DFT results

1. K5Np3O12 (P-62m): r2SCAN+U average Bader volume per K atom 18.8 Å³, average Bader volume per Np atom 14.8 Å³, average Bader volume per O atom 16.2 Å³